Calculated properties

formula & symmetry & theory & density of states within about 0.4 eV of the Fermi energy [states/eV per atom] \\
\hline
MgIn9Ga2 & P4/mmm & GGA-PBEsol & 0.416 \\